A Zn atom (bonded to 4 O; 3.07 Å from the defect) at an O vacancy (charge 0; the missing O was bonded to 1 In and 3 Zn; nearest metals Zn at 1.6 Å, Zn at 1.8 Å, Zn at 1.8 Å, In at 2.6 Å and Zn at 3.1 Å) in amorphous InZnO_x (In/Zn = 1/3) was studied in r2SCAN (remark: not checked against measurements; a learned potential made the glass; with the core hole its sign may differ), where its initial-state Zn 1s core-level binding energy shift relative to the Zn average in the defect-free film equals 0.01 eV and its initial-state Zn 1s core-level binding energy shift relative to the same atom in the defect-free structure equals 0.08 eV.
Within LAK + Landauer transport, the Σ3 (110) twist grain boundary in rock-salt HfN (remark: the same calculation in r2SCAN missed its lab check on pure metals' clean boundaries) is found to have a Sharvin-corrected specific resistance of 2.44 fΩ m², a mean probability of electron backscattering at the interface of 73.7 % and a G/A (Landauer) of 0.3019 ×10¹⁵ S/m².
A Mn–Si defect pair (Mn_Ga–Si_Ga) in wurtzite GaN (charge 0, Cs symmetry, local vibrational mode: the 3rd highest of 8, mainly a stretch of N-Si) was studied in RPBE at r2SCAN's lattice (remark: may lie within the host's longitudinal optical band), where its harmonic wavenumber equals 762 1/cm.
Within rev-vdW-DF2, the band of the antisymmetric Ge-H stretch of GeH3 bonded to Ge (one mode per cell) at the reacting site after the step Ge2H6(g) → GeH3* + GeH3* (at two bonded surface atoms (bare Si and bare Ge)) on otherwise H-covered Si(110) (1.3 nm² cell) (remark: the product may have lower forms) is found to have a ⟨d⟩ of the stretching bonds of 1.544 Å.
the gas-phase ligand exchange BBr(CH3)2 + Al(CH3)3 → B(CH3)3 + Al(CH3)2Br was studied in ωB97M-V//ωB97X-D3(BJ) (remark: not checked against measurements), where its singlet TS enthalpy relative to isolated reactants (T = 298 K) equals -23.9 kJ/mol.
A Si dangling bond (backed by two Si and one Ge, a model of the Pb1 centre) near the interface of SiO2 on Si0.5Ge0.5(001) strained to the silicon lattice (1.0 Å into the Si0.5Ge0.5 from interface 1, total charge 0, reaction: Si-H → bare Si + H on a nearby anion) was studied in HISS + transition-state theory with a kT/h prefactor (remark: one path at one site in one model; the same calculation in HSE06 missed its lab check), where its log10(k_forward [s⁻¹]), ZPE included, at 125 °C equals -24.0 and its log10(k_forward [s⁻¹]), ZPE included, at 400 °C equals -8.7.
gaseous Ti2(iPr-amd)2Cl6 in the saturated vapor over solid Ti2(iPr-amd)2Cl6 (molecular crystal, space group P21/c, 2 formula units per primitive cell) was studied in r2SCAN+rVV10//rev-vdW-DF2 (remark: the same calculation in rev-vdW-DF2 missed its lab check on differences between like compounds; melting and decomposition are ignored), where its molar fraction at a saturation vapour pressure of 1 Torr equals 6.6e-09.
thermal ALD of Ru on Ru(10-15) from Ru(PhEt)(chd), then N2H4 (doses: 10 Pa for 2 s then 100 Pa for 10 s, with 5 s purges, PhEt: ethylbenzene, chd: 1,3-cyclohexadiene) was studied in a mean-field microkinetic model on RPBE//rev-vdW-DF2 (worse than guessing on published processes) (remark: this model missed its lab check; every site acts as a step edge in the model; the precursor already loosens a ligand as it lands; the model has no sink for the precursor's carbon, so any that stays limits growth; self-limited growth), where its net Ru loading per cycle at T = 100 °C equals 0.73 atoms/nm².
The band of the torsion of OH bonded to Si (mixed with the C-C stretch of CH3 bonded to C; one mode per cell) at the reacting site after the step O-HfCl3* + tBuOH → O-HfCl2(OtBu)* + HCl (earlier: HfCl4 binds at O-H and loses Cl as HCl) on Q³ α-cristobalite SiO2(101) surface (4.9 SiOH nm⁻²) (in-plane cell area of 1.6 nm²) was studied in r2SCAN+rVV10 (remark: such values missed their lab check in r2SCAN+rVV10; the product may have lower forms), where its harmonic wavenumber equals 810 1/cm.
Within r2SCAN+rVV10//rev-vdW-DF2, CH3N(CH3)CH2CH2NCH3* → CH3N(CH3)CH2CH2NCH2* + H* on the Al-terminated Ni2Al3(10-11) surface (remark: the same calculation in rev-vdW-DF2 missed its lab check; the barrier may be too low, as DFT didn't follow the whole path) is found to have an ETS − EIS, with the adsorbed reactant as initial state of 1.16 eV.
Within rev-vdW-DF2, the band of the wag of SiH2 bonded to two O (mixed with the antisymmetric Si-O stretch of O bonded to Ga and Si; one mode per cell) at the reacting site after the step O-H* + O-SiH3* → (O)2SiH2* + H2 (earlier: SiH3(NiPr2) binds at O-H and loses NiPr2 as HNiPr2) on amorphous InGaZnO4 surface model (OH coverage = 6.9 nm⁻²) (in-plane cell area of 1.2 nm²) (remark: not checked against measurements; one small patch, and a learned potential made the glass; the product may have lower forms) is found to have a per-cell infrared absorption intensity for light polarized normal to the surface of 0.2 km/mol.
ZrSSe(Se-Zr-S)/ZrSe2 in AbC BcA stacking, ZrSSe on top and its atoms listed from the bottom (sites labeled bottom to top, uppercase for anions and lowercase for cations, strained to the same lattice parameter) was studied in HSE06-D3(BJ) on r2SCAN+rVV10 geometries (remark: not checked against measurements), where its dipole potential step (upper vacuum relative to lower vacuum) equals 77.0 mV.
Within binary-encounter-Bethe (BEB) theory on Hartree-Fock orbitals with an ωB97M-V threshold, gaseous VO2Cl (name: chlorodioxovanadium) (remark: not checked against measurements; its ionization threshold is unsure) is found to have a total electron impact ionisation cross-section at 12 eV of 0.0178 Å².
Within transition-state theory on HSE06-D3(BJ)//r2SCAN+rVV10 with a CCSD(T) cluster correction, the reaction N-H* + SiH2(NMe2)2 → N-SiH2(NMe2)* + HNMe2 (first ligand exchange) on β-Si3N4(0001) with respective NH2 and NH surface densities of 6.0 and 6.0 nm⁻² (in-plane supercell area of 1.50 nm²) (remark: r2SCAN+rVV10 missed its lab check on barriers; a higher saddle may lie on the way) is found to have a common logarithm of the rate coefficient in s⁻¹ for reaction from the adsorbed state at T = 100 °C of -4.8, a common logarithm of the rate coefficient in s⁻¹ for reaction from the adsorbed state at T = 200 °C of -1.4, a common logarithm of the rate coefficient in s⁻¹ for reaction from the adsorbed state at T = 300 °C of 0.8 and a common logarithm of the rate coefficient in s⁻¹ for reaction from the adsorbed state at T = 400 °C of 2.3.
Within r2SCAN, zinc- and hafnium-codoped wurtzite AlN, with 16.7% and 16.7% of cation sites occupied, respectively ((0001) film biaxially strained by +3%, one Al32Zn8Hf8N48 SQS, P reversal in 48 f.u., lowest path found, path unconstrained) (remark: not checked against measurements) is found to have an activation barrier for ferroelectric switching of 57.0 meV per formula unit.
Within rev-vdW-DF2 on r2SCAN+rVV10 geometries, the reaction Ti-O + NH3 → Ti-NH2 + H-O of one molecule with one Ti-O bond in non-crystalline SrTiO3 (local environment of one typical 1.83 Å bond: 5 O around the attacked Ti, 2 Ti and 2 Sr around the departing O, with angles of 90°, 94° and 129° to the bond at the latter) (remark: barely checked against measurements; a learned potential made the glass; other bonds change too; probably about 0.2 eV too low, to judge by coupled cluster on molecules; the search is unsure in glasses with a metal; includes the molecule's move from another atom, where it may react more easily; the attacked bond doesn't fully break) is found to have an activation energy relative to the molecule's lowest-energy state next to the bond of 1.02 eV.